First-principles data

[r2SCAN] NbSi2/GaAs (110) metal-semiconductor junction: specific interfacial energy = 1.34 J m-2
[HSE06] Mg incorporated on Ga or In sites at the In0.5Ga0.5As/InP(001) heterojunction interface, 1.43·10¹⁴ at./cm²: ΔE (substituting for In in bulk InP, relative to the main interface site) = 0.14 eV, energy difference ΔE for In-site substitution in the first InP atomic layer, measured from the main interface site = 0.00 eV, energy change on moving the impurity from the main interface site to the Ga site in the second atomic layer of In0.5Ga0.5As = 0.01 eV, ΔE (substituting for Ga in bulk In0.5Ga0.5As, relative to the main interface site) = -0.07 eV
[r²SCAN+rVV10] WSi2 (110) (I4/mmm) on SrTiO3 (110) (Pm-3m): shortest film–substrate distance = 1.75 Å, potential step due to the interface dipole = 0.29 eV
[r²SCAN+rVV10] P212121 KAs(001) on F-43m BeTe(110): ideal work of separation (W_sep) = 0.19 J m-2, shortest film–substrate distance = 3.36 Å, potential step due to the interface dipole = -1.42 eV
[r²SCAN+rVV10] Pt (110) (Fm-3m) on Pt5Se4 (001) (P21/c): ideal work of separation (W_sep) = 2.60 J m-2, shortest film–substrate distance = 2.46 Å, contact potential V_c = 0.23 eV
[r²SCAN+rVV10] Ni (001) in contact with C49-type HfSi2 (111) (remark: this method failed its lab check): separation work = 4.62 J m-2, min(W_sep, 2γ_metal) = 4.62 J m-2, θ_c = 54 degrees
[r²SCAN+rVV10] NiAl (110) (Pm-3m) on InGaO3 (11-20) (P63/mmc) (remark: this method failed a lab check: work of separation): ideal work of separation (W_sep) = 1.82 J m-2
[r2SCAN] W5Si3/Si (111) metal-semiconductor junction, with interfacial H: specific interfacial energy = 1.33 J m-2
[r²SCAN+rVV10] R-3c Al2O3(0001) on Fm-3m Al(111) (remark: this method missed its lab check): out-of-plane static permittivity of the film's bulk crystal = 11.2, bulk high-frequency dielectric constant of the film material along the film normal = 3.08
[r²SCAN with hybrid band edges] amorphous Al0.9B0.1O1.29N0.14/GaN interface (remark: a learned potential made the glass): valence band offset (barrier for holes from GaN into Al0.9B0.1O1.29N0.14) = 0.908 eV
[r²SCAN with HSE06 band edges] Zr5Si3/Si (110) metal-semiconductor junction, with interfacial P (remark: this method failed its lab check): n-type Schottky barrier = 0.30 eV, p-type Schottky barrier = 0.82 eV
[r²SCAN+rVV10] Si3N4 (10-10) (P31c) on Na4OI2 (001) (I4/mmm): ideal work of separation (W_sep) = 0.65 J m-2, shortest film–substrate distance = 2.39 Å, potential step due to the interface dipole = 0.93 eV
[r²SCAN+rVV10] Fm-3m BaF2(110) on P4/mmm TiAl(001) (remark: this method missed its lab check): cross-plane DC dielectric constant of the film = 7.54
[r²SCAN+rVV10] P-6m2 WN(0001) on R-3m LiPb(01-12): ideal work of separation (W_sep) = 2.92 J m-2, shortest film–substrate distance = 2.84 Å, contact potential V_c = 1.49 eV
[r²SCAN+rVV10 with HSE06 band edges] SiSe2 (110) (Ibam) on a Cu2ZnGeSe4 (001) (I-42m) substrate: VBO (SiSe2 − Cu2ZnGeSe4) = -1.96 eV, CBO (SiSe2 − Cu2ZnGeSe4) = -0.10 eV
[r²SCAN with HSE06's opening] a-SiO2/largely crystalline HfO2 with a mixed DyO_x–TlO_x layer (75% Dy, 25% Tl) (remark: a learned potential made the glass; 4f levels left out): calculated band gap of the slab = 4.632 eV
[r²SCAN+rVV10] Pnma Ru4Si3(010) on P6322 BaAl2O4(10-10): shortest film–substrate distance = 1.75 Å, potential step due to the interface dipole = 0.02 eV
[r²SCAN+rVV10] Cu (111) (Fm-3m) on MoS2 (0001) (R3m): shortest film–substrate distance = 2.38 Å, potential step due to the interface dipole = 0.40 eV
[r²SCAN+rVV10] Im-3m Cr(100) on Fm-3m YSb(100): ideal work of separation (W_sep) = 1.75 J m-2, shortest film–substrate distance = 2.68 Å, contact potential V_c = -0.30 eV
[HSE06] substitutional As on the Si site at the Ti5Si3(0001)/Si(111) interface, 1.95·10¹⁴ at./cm² (remark: another sort of site lies lower; the contact is strongly strained; the reference site may not be converged; an idealized interface; the same calculation in r2SCAN failed its lab check): E_seg (from bulk Si) = -1.28 eV, E_seg (relative to bulk Ti5Si3) = -0.18 eV, impurity energy in bulk Ti5Si3 relative to bulk silicon = -1.10 eV
[r²SCAN with HSE06 band edges] PtSn4/GaAs (001) metal-semiconductor junction (remark: this method failed its lab check): n-type Schottky barrier = 0.69 eV, p-type Schottky barrier = 0.53 eV
[r²SCAN+rVV10] Ag (111) in contact with N-terminated TaN (0001) (tungsten carbide type): separation work = 1.83 J m-2, min(W_sep, 2γ_metal) = 1.83 J m-2, θ_c = 61 degrees, interfacial distance = 2.02 Å
[r²SCAN+rVV10 with HSE06 band edges] CdS (100) (F-43m) on a CdSnAs2 (100) (I-42d) substrate, lattice match 3 (remark: not checked against measurements): VBO (CdS − CdSnAs2) = -1.66 eV, CBO (CdS − CdSnAs2) = 0.25 eV
[r²SCAN with HSE06 band edges] TaPt2/Ge (001) metal-semiconductor junction (remark: this method failed its lab check): n-type Schottky barrier = 0.48 eV, p-type Schottky barrier = 0.18 eV
[r²SCAN+rVV10] BaTiO3 (010) (Amm2) on CaTiO3 (001) (Pnma): ideal work of separation (W_sep) = 2.71 J m-2, shortest film–substrate distance = 2.03 Å, potential step due to the interface dipole = 0.07 eV
[r²SCAN+rVV10 with HSE06 band edges] W (110) in contact with orthorhombic perovskite-type CaTiO3 (100): n-type Schottky barrier = 0.13 eV
[r²SCAN+rVV10 with HSE06 band edges] Pm-3m BaSnO3(110) on P41212 SiO2(100): VBO (BaSnO3 − SiO2) = 1.44 eV, CBO (BaSnO3 − SiO2) = -3.53 eV
[r²SCAN+rVV10] Ru (0001) in contact with rock salt-type VC (001): separation work = 3.58 J m-2, min(W_sep, 2γ_metal) = 3.58 J m-2, θ_c = 84 degrees, interfacial distance = 1.68 Å
[r²SCAN+rVV10 with HSE06 band edges] Pt (111) in contact with Sn-terminated orthorhombic perovskite-type CaSnO3 (010): n-type Schottky barrier = 1.93 eV
[r²SCAN+rVV10 with HSE06 band edges] Pb(111) on Ti-ended PbTiO3(100) (tetragonal perovskite structure): n-type Schottky barrier = 0.80 eV
[r2SCAN] SiO2/Si(111) abrupt interface with B substituted for Si, 0.49·10¹⁴ at./cm² (remark: an idealized interface; this method failed its lab check): E_seg (from bulk Si) = -0.40 eV
[r2SCAN] largely disordered Be3Al on amorphous HfO2 with 4.5 O/nm² between them (remark: a learned potential made the glass; this method failed its lab check): effective work function = 3.411 eV